DFT results

Crystal & Space group & Method & Formation energy [eV/atom] \\
\hline
orthorhombic Ta5B3N & #63 & r²SCAN & -0.84 \\